Computed values

Cu3Nb2O8 (space group P-1) (element: O) was studied in r2SCAN, with a core hole, where its average O 1s binding energy (core-hole method) equals 528.79 eV and its ΔEB of O 1s (max − min over sites) equals 0.42 eV.